hafnium chloronitride (space group No. 166), scheme: MBD-FI, parts: layers | HSE06 without dispersion (on r2SCAN+D4's structures) | E$_{exf}$ (HSE06, no dispersion): -1.8 meV Å⁻²
hafnium tritelluride (space group No. 11), scheme: MBD-FI, parts: layers | the tool for HSE06 with many-body dispersion | E$_{exf}$ (HSE06, no dispersion): 2.7 meV Å⁻²
InSbSe (space group P21/m), scheme: MBD-FI, parts: layers | HSE06 without dispersion (on r2SCAN+rVV10's structures) | E$_{exf}$ (HSE06, no dispersion): 3.9 meV Å⁻²
Si2Te (space group P-1), scheme: MBD, parts: layers | HSE06 without dispersion (on r2SCAN+U+rVV10's structures) | E$_{exf}$ (HSE06, no dispersion): 2.8 meV Å⁻²
Pb$_{4}$Sb$_{2}$Te$_{2}$S$_{5}$ (space group No. 166), scheme: MBD-FI, parts: layers | HSE06 without dispersion (on r2SCAN+rVV10's structures) | E$_{exf}$ (HSE06, no dispersion): 0.6 meV Å⁻²
1:1 nickel phyllosilicate (space group No. 157), scheme: MBD-FI, parts: layers | HSE06 without dispersion (on r2SCAN+U+rVV10's structures) | E$_{exf}$ (HSE06, no dispersion): 19.3 meV Å⁻²
Na2Mg(SO3)2·2H2O (space group P-1), scheme: MBD-FI, parts: layers | HSE06 without dispersion (on r2SCAN+rVV10's structures) | E$_{exf}$ (HSE06, no dispersion): 18.7 meV Å⁻²
1T-PtSe2 (space group P-3m1), scheme: MBD-FI, parts: layers | the tool for HSE06 with many-body dispersion | E$_{exf}$ (HSE06, no dispersion): -10.9 meV Å⁻²
Ta3Te4Se2 (space group C2/m), scheme: MBD-FI, parts: layers | HSE06 without dispersion (on r2SCAN+rVV10's structures) | E$_{exf}$ (HSE06, no dispersion): 2.6 meV Å⁻²